With HSE12, we obtain for the (100) surface of HfNb2Sn [P21/m] (8.5 Å film) a work function of 3.83 eV.
With HISS, we obtain for rorisite (CaFCl) [P4/nmm] a theoretical largest gap near E$_{F}$ of 8.080 eV and a theoretical energy separation between the highest filled and lowest empty states of 8.080 eV.
Calculations on WCoGe2Si2 [P4/mmm] with r²SCAN yield a formation enthalpy of 0.07 eV atom⁻¹.
Calculations on Ga substituting for Cd (site 5 of 6) in Cd6S4SeTe [P3m1] (1 in 18) with r²SCAN yield a theoretical energy separation between the highest filled and lowest empty states of 0.000 eV.
Calculations on a 2D form of ordered Sb$_{2}$S$_{0.5}$Te$_{2.5}$ [C2/m] (2 layers thick) with N12-SX yield a theoretical VBM–CBM gap of 0.73 eV.
Calculations on the (311) surface of CaF2 [Fm-3m] (4.9 Å film) with r2SCAN+D4 yield a CBM depth below vacuum of 0.93 eV.
With PBEsol, we obtain for the (001) surface of Rh$_{6}$Zn$_{5}$B [Immm] (18.4 Å thick film) a work function of 4.79 eV.
With WC, we obtain for a nanosheet of VPtSe₄ (remark: doubtful) a CBM depth below vacuum of 4.72 eV.